DFT results

At the PET-OMat-S (machine-learned potential) level, As_{S} (site 3 of 3) in TiSnS2Se2 (space group No. 8) (1 out of 12) shows a substitution energy of 0.76 eV.
At the GGA-PBEsol level, Ni_{Zn} in orthorhombic zinc silicon nitride (space group No. 33) (1 out of 8) shows a net spin moment of the cell of 2 μB and a largest spin moment on one atom of 1.373 μB.
At the r²SCAN level, Nb5Pt4Cu (110) (space group No. 123) (film thickness 3.9 Å) shows a calculated band gap of 0.00 eV.
According to r²SCAN, Hf2VSi2Ge (space group No. 65) has a bulk modulus of 132 GPa.